Calculated properties

ZrNb2Fe9 (space group R-3m), neutral interstitial nitrogen, 36-atom cell, chemical potentials of the pure elements by MACE-MPA-0 (machine-learned potential) → formation energy -0.20 eV